At the r2SCAN+SOC level, La substituting for Sc in ScNbC2 (space group P63/mmc) (1 in 8) shows a mean density of states in a window of roughly ±0.4 eV centred on E_F of 0.278 states/eV per atom.

At the r²SCAN level, Sr4Ni4Sn2SiGe5 (space group Cm) shows a density ρ of 6.085 g/cm³, an avg. NN distance r_NN of 2.604 Å, a cell parameter a of 8.963 Å, a lattice constant b of 8.508 Å, a c of 8.976 Å and an angle β between the conventional lattice vectors a and c of 104.6 deg.

According to r2SCAN+D3(BJ), the (11-20) surface of Sc2N (space group P63mc) (6.4 Å film) has a workfunction of 3.09 eV.

According to OFR2, monoclinic C2 N5 Zr7 (space group C2/m) has a mean density of states in a window of roughly ±0.4 eV centred on E_F of 0.281 states/eV per atom.

At the PBEsol+DMFT level, a phosphorus dopant on a titanium site in orthorhombic calcium titanium oxide CaTi2O4 (space group Cmcm) (25% P substitution) shows a max. long-lived d moment (PM state) of 0.228 μ_B and a largest instantaneous d-electron local moment of 1.318 μ_B.

At the r²SCAN level, the (110) facet of L21 NbCo2Al (slab thickness = 6.3 Å) (remark: doubtful) shows a workfunction of 4.40 eV.

According to PBEsol, a neutral zirconium antisite on the palladium site in tetragonal zirconium titanium palladium oxide ZrTi2PdO (space group I4/mcm) (30 atoms per supercell) has a mean density of states in a window of roughly ±0.4 eV centred on E_F of 0.851 states/eV per atom.

At the LAK level, a neutral aluminum-site vacancy (next to 9 Al, 2 La and 1 Rh) in triclinic intermetallic LaRhAl11 (space group P-1) (26-atom host supercell, chemical potentials taken from the elemental phases) (remark: doubtful: it includes the strain energy of another functional's geometry) shows a formation enthalpy of 0.70 eV.

According to LDA, a silicon dopant on an aluminum site (site 2 of 2) in rhombohedral Al2 As5 B1 Ga2 (space group R3m) (sublattice concentration 1/8) (remark: doubtful: it includes the strain energy of another functional's geometry) has a substitutional energy of 1.58 eV.

According to PBEsol, a (001)-oriented slab of elemental rubidium (slab thickness of about 11 Å) (remark: doubtful) has a mean density of states in a window of roughly ±0.2 eV centred on E_F of 1.152 states/eV per atom.

According to PBEsol, monoclinic intermetallic CaNd2Ni4Ga2 (space group C2/m) has an average volume per atom of 18.0 Å^3/atom.

At the PBEsol level, a nitrogen dopant on a carbon site (site 3 of 7) in 21R-carborundum (space group R3m) (4.76% N substitution) shows a computed maximum bandgap in the neighbourhood of the Fermi energy of 1.566 eV and a computed energy of the lowest unoccupied state relative to the highest occupied state of 0.000 eV. In the lab, undoped SiC (21R, R3m) shows a band gap of 2.86 eV (exciton energy gap, at 4.2 or 6 K).